First-principles data

Formula & Space group & System & Method & Remark & Electron effective mass [m_e] & experiment \\
\hline
GeSi3 & P3m1 & - & r2SCAN meta-GGA & - & 0.28 & - \\
famatinite-type InGa$_3$P$_4$ & - & - & r2SCAN meta-GGA & doubtful & 0.20 & - \\
bromellite (BeO) & - & at 6 GPa & PW91 & - & 0.62 & - \\
TiSiC$_2$ & P3m1, trigonal & - & r2SCAN meta-GGA & doubtful & 0.30 & - \\
AlSb & - & +2.25% uniaxial strain along [111], other dimensions held & DFT (PBEsol) & doubtful & 0.16 & unstrained AlSb (F-43m): electron mass 0.3 m_e (optical) \\
NaPCO & R3m, rhombohedral & - & DFT-LDA & - & 1.34 & - \\
MgAl$_2$O$_4$ spinel & - & - & DFT-LDA & - & 0.38 & - \\
GaAl$_2$P$_2$As & P3m1, trigonal & +3% biaxial strain in the (0001) plane, other dimensions held & GLLB-SC & - & 0.16 & - \\